Computed values

Calculations on Ge_Zn in wurtzite zinc oxide (P6_3mc) (net charge +2 e) with PBEsol yield a Ge–O interatomic distance (4 closest O neighbours) of 1.82 Å and a Ge–O bond-stretching force constant (4 nearest O neighbours) of 15.9 eV/Å².
Calculations on Ge_Sn in rutile tin dioxide (P4_2/mnm) (charge-neutral) with r2SCAN yield a Ge–O interatomic distance (4 closest O neighbours) of 1.94 Å, a Ge–O bond-stretching force constant (4 nearest O neighbours) of 4.6 eV/Å², a germanium–oxygen separation for the 5th to 6th closest neighbouring oxygen atoms of 1.95 Å and a Ge–O stretching force constant for the 5th to 6th nearest O atoms of 3.2 eV/Å².